First-principles data

Formula & Space group & Case & Theory & Electron work function [eV] & measured \\
\hline
(0001)-oriented Os₇Ce₄ surface & P3̄m1, trigonal & - & r2SCAN meta-GGA & 1.6 & - \\
(151)-oriented Al₆Zr₃Ge surface & Cmmm, orthorhombic & - & r2SCAN meta-GGA & 4.0 & - \\
Pd5B2 & P-3m1 & (10-11) surface & r2SCAN meta-GGA & 4.8 & - \\
(150)-oriented LaCaGe₃ surface & Cmcm, orthorhombic & - & r2SCAN meta-GGA & 3.0 & - \\
(010)-oriented PdMg₂Ba surface & Cmcm, orthorhombic & - & r2SCAN meta-GGA & 2.1 & - \\
(101̄2)-oriented Zr₅N₆ surface & P6₃/mmc, hexagonal & - & r2SCAN meta-GGA & 3.5 & - \\
AcSi & Cmcm & (010) surface & r2SCAN+rVV10 & 2.4 & - \\
(0001)-oriented AgTi₂N surface & P3̄m1, trigonal & - & r2SCAN meta-GGA & 3.9 & - \\
(100)-oriented Sm₃BCN₄ surface & Imm2, orthorhombic & - & r2SCAN meta-GGA & 3.5 & - \\
(0001)-oriented Ta₂BSe₂ surface & R3̄m, rhombohedral & - & r2SCAN+rVV10 & 5.8 & - \\
(101̄1)-oriented AuMnSe₂ surface & P6₃/mmc, hexagonal & - & r2SCAN meta-GGA & 5.0 & - \\
(110)-oriented fluorite-type Al₂Cu surface & Fm3̄m, cubic & - & r2SCAN meta-GGA & 4.6 & - \\
(110)-oriented SnInPd surface & F4̄3m, cubic & - & r2SCAN meta-GGA & 4.5 & - \\
(211)-oriented FeTcTi₂ surface & P4/mmm, tetragonal & - & r2SCAN meta-GGA & 4.0 & - \\
(210)-oriented RhMnGe surface & Pnma, orthorhombic & - & r2SCAN meta-GGA & 4.5 & - \\
(102̄)-oriented AgRa₆S₅ surface & P2₁/m, monoclinic & - & r2SCAN+rVV10 & 2.0 & - \\
(111)-oriented Zr₃Si surface & P4₂/n, tetragonal & - & r2SCAN meta-GGA & 3.5 & - \\
(0001)-oriented AlGaPt surface & R3̄m, rhombohedral & - & r2SCAN meta-GGA & 4.4 & - \\
(001)-oriented PtTe₄ surface & C2/m, monoclinic & - & r2SCAN+rVV10 & 4.7 & - \\
(100)-oriented NbTa₃Si₂ surface & Cmmm, orthorhombic & - & r2SCAN meta-GGA & 4.5 & - \\
(112̄0)-oriented Mo₃W₃Zr₄Si₂ surface & P6̄m2, hexagonal & - & r2SCAN meta-GGA & 3.7 & - \\
(101̄3)-oriented Be₃Pt₂Ni surface & P3̄m1, trigonal & - & r2SCAN meta-GGA & 5.1 & - \\
(001)-oriented Al₂CuNaSi surface & I4/mmm, tetragonal & - & r2SCAN meta-GGA & 2.0 & - \\
(111)-oriented IrFeTa₆ surface & Pm3̄, cubic & - & r2SCAN meta-GGA & 3.9 & - \\
(301)-oriented MnB₂ surface & Pnma, orthorhombic & - & r2SCAN meta-GGA & 4.6 & MnB2 (P6/mmm): work function = 4.14 eV (thermionic constant term, thermionic emission) \\
(0001)-oriented TlZrSc₂P₂S₂ surface & P6₃/mmc, hexagonal & - & r2SCAN meta-GGA & 3.1 & - \\
AgHfTi2Se6 & P-31m & (2-1-12) surface & r2SCAN meta-GGA & 5.0 & - \\
V7Ru8Ga7 & Cmmm & (010) surface & DFT-LDA & 3.5 & - \\
(101̄0)-oriented NiAs-type TiAs surface & P6₃/mmc, hexagonal & - & r2SCAN meta-GGA & 4.7 & - \\
(010)-oriented Ca₂Ba₃Ge₃ surface & Cmcm, orthorhombic & - & r2SCAN meta-GGA & 2.5 & - \\
(130)-oriented Re₃BC surface & Cmcm, orthorhombic & - & r2SCAN meta-GGA & 4.8 & - \\
(111)-oriented Ga₂Ni₁₂MnSb surface & I4/mmm, tetragonal & - & r2SCAN meta-GGA & 4.7 & - \\